Calculated properties

Within transition-state theory on HSE06-D3(BJ) on r2SCAN+rVV10 geometries, HCl/SiO2 (single molecule on a pristine free-standing hexagonal bilayer) (remark: not checked against measurements; rough, by a factor of ten or more; no tunnelling) is found to have a log10 of the rate of crossing the barrier through the sheet in s⁻¹ (per opening, from the gas at 1 bar, 25 °C) of -20.4 and a log10 of the rate of crossing the barrier through the sheet in s⁻¹ (per opening, from the gas at 1 bar, 400 °C) of -6.2.
atomic chlorine (one atom) on a pristine freestanding monolayer h-BN nanosheet was studied in transition-state theory on rev-vdW-DF2 on r2SCAN+rVV10 geometries (remark: not checked against measurements; bonds of the sheet break open; the atom probably desorbs more easily than it passes; rough, by a factor of ten or more; no tunnelling), where its log10 of the rate of crossing the barrier through the sheet in s⁻¹ (from where it lands, 25 °C) equals -141.0 and its log10 of the rate of crossing the barrier through the sheet in s⁻¹ (from where it lands, 400 °C) equals -56.2.
Within transition-state theory on HSE06-D3(BJ) on r2SCAN+rVV10 geometries, an isolated NH3 molecule on a freestanding monolayer of hexagonal BN with a four-atom nanopore (one nitrogen atom and its three neighbors missing) whose 6 rim atoms are replaced by oxygen (remark: not checked against measurements; rough, by a factor of ten or more; no tunnelling) is found to have a log10 of the rate of crossing the barrier through the sheet in s⁻¹ (per opening, from the gas at 1 bar, 25 °C) of -15.4 and a log10 of the rate of crossing the barrier through the sheet in s⁻¹ (per opening, from the gas at 1 bar, 400 °C) of -4.3.
Within transition-state theory on HSE06-D3(BJ) on r2SCAN+rVV10 geometries, one CO molecule on free-standing graphene with a six-atom hole (one ring) whose 6 rim atoms are replaced by O (remark: not checked against measurements; rough, by a factor of ten or more; no tunnelling) is found to have a log10 of the rate of crossing the barrier through the sheet in s⁻¹ (per opening, from the gas at 1 bar, 25 °C) of 3.1 and a log10 of the rate of crossing the barrier through the sheet in s⁻¹ (per opening, from the gas at 1 bar, 400 °C) of 4.5.